First-principles data

rubidium niobium oxide (RbNb₄O₆) (P4/mmm) / r2SCAN meta-GGA / formation energy per atom -2.5 eV/atom
tungsten nitride (WN₂) (P6₄22) / r2SCAN meta-GGA / highest hole effective mass in any crystal direction 1.06 m0 / energy separation between the highest and second-highest valence bands at the VBM k-point 0.02 eV / minimum VB1–VB2 splitting over states near the VBM 0.00 eV / absolute VBM offset between spin channels 0.00 eV
YVO3 (Pnma) / r2SCAN+U / energy to create one oxygen vacancy on a crystal facet 5.16 eV
I₂Se₂V (C2/m) / r2SCAN+rVV10 / maximum local magnetic moment 1.30 μB / saturation magnetic polarisation J_s 0.00 T / energetic preference for ferromagnetism over the lowest-lying alternative ordering -47 meV per magnetic atom
Li2PdAl (F-43m) / DFT (PBEsol) / bulk modulus B 75 GPa
GdAg3Te3 (R-3) / r2SCAN+rVV10 / bulk modulus B 43 GPa
niobium telluride (NbTe₂) (P6₃/mmc), no spin / r2SCAN+D4 / formation energy per atom -0.5 eV/atom
niobium palladium selenide (Nb₂Pd₃Se₈) (Pbam) / HSE06 hybrid DFT / calculated direct gap E_g^dir 0.99 eV / calculated E_g (with SOC) 0.88 eV
lutetium tungsten nitride (LuWN₂) (Pnma), neutral nitrogen-site vacancy (V(N)), N-rich / r2SCAN meta-GGA / defect formation enthalpy ΔH_f 2.3 eV
Pb₄S₄SnTe (R3m), (0001) surface / r2SCAN meta-GGA / surface energy 0.2 J m⁻²
intermetallic MnCo₇ (Fm3̄m), (111) surface / RPBE / DFT (RPBE) adsorption energy for H* -0.49 eV / DFT (RPBE) adsorption energy for N* -0.50 eV / RPBE adsorption energy difference E_ads(H) − E_ads(N) 0.004 eV
silver gold aluminum oxide (AgAuAl₂O₄) (P6̄m2), (101̄0) surface / r2SCAN meta-GGA / surface energy 1.1 J m⁻²